Calculated properties

formula & space group & system & theory & remark & CBM effective mass [m₀] & lab value \\
\hline
trigonal ZrSiC$_2$ & P3m1 & - & DFT-PBEsol & doubtful & 0.65 & - \\
SiO2 & P6222 & +1.2% biaxial strain in the (10-10) plane & GLLB-SC & doubtful: the differences between the cells may be largely numerical noise or rounding & 0.57 & SiO2 (amorphous): electron mass = 0.5 m_e (film, tunnelling effective mass, thermally grown thin oxide, Fowler-Nordheim tunnelling) \\
rhombohedral InScN$_2$ & R-3m & - & rev-vdW-DF2 & doubtful & 0.70 & - \\
GeSi2N4 & P21/m & +0.8% uniaxial strain along [001] & GFN1-xTB (tight binding) & - & 0.97 & - \\
orthorhombic Ta$_2$O$_5$ (tantalum pentoxide) & Pmm2 & ε$_{biax}$ = +3% in the (100) plane, all other strains zero & DFT-PBE & - & 0.60 & - \\
orthorhombic CoKO$_2$ & Cmme & - & DFT-PBEsol & doubtful & 2.90 & - \\
hexagonal Li$_8$GeO$_6$ & P6$_3$cm & - & DFT-r2SCAN & - & 0.62 & - \\
H2CdSiO4 & Pm & - & mBJ & - & 0.41 & - \\
weberite-type TaY$_3$O$_7$ & C222$_1$ & - & DFT-PBEsol & - & 1.11 & - \\
tetragonal SnS$_2$ (tin disulfide) & I-42d & +3.6% shear deformation between [001] and [110] & revPBE & - & 0.31 & - \\
rhombohedral Al$_2$GaInO$_6$ & R3 & under biaxial strain of -3.6% in the (10-10) plane & DFT-r2SCAN & - & 0.34 & - \\
trigonal Zr$_2$S$_3$Se & P-3m1 & - & DFT (LDA) & doubtful: the gap is so narrow that the bands may be inverted & 0.53 & - \\
Mo$_2$S$_3$Se & - & nanosheet, in-plane ε$_{xx}$ = ε$_{yy}$ = +0.5% & DFT-PBE & - & 0.48 & - \\
tetragonal PbGeTi$_2$O$_6$ & P4/mmm & - & DFT (LDA) & doubtful & 0.61 & - \\
KAuS5 & Ibam & +2.4% shear strain between [010] and [001] & DFT-PBE & doubtful: the differences between the cells may be largely numerical noise or rounding & 0.92 & - \\
monoclinic GeSi$_2$ & C2/m & - & DFT (LDA) & doubtful & 0.27 & - \\
trigonal ZrCaLi$_2$O$_4$ & P-3m1 & - & DFT (LDA) & doubtful: the gap is so narrow that the bands may be inverted & 1.93 & - \\
monoclinic Mo$_4$S$_3$Se$_2$Te$_3$ & Pm & - & GLLB-SC & - & 0.55 & - \\
GaSc3O6 & R3 & +1% biaxial strain in the (0001) plane & DFT-r2SCAN & - & 1.96 & - \\
Mo4S5Se3 & Pm & -0.8% biaxial strain in the (001) plane & GFN1-xTB (tight binding) & - & 0.94 & - \\
monoclinic GeSi$_3$O$_8$ & C2/m & under biaxial strain of +1% in the (010) plane & DFT-r2SCAN & - & 0.46 & - \\
trigonal AlIn$_2$P$_2$As & P3m1 & - & DFT-PBE & - & 0.06 & - \\
rhombohedral ScAlO$_3$ (scandium aluminate) & R32 & - & DFT-PBEsol & - & 1.79 & - \\
rhombohedral NbTaNa$_2$O$_6$ & R3 & under biaxial strain of -1% in the (0001) plane & DFT-PBE & - & 2.70 & - \\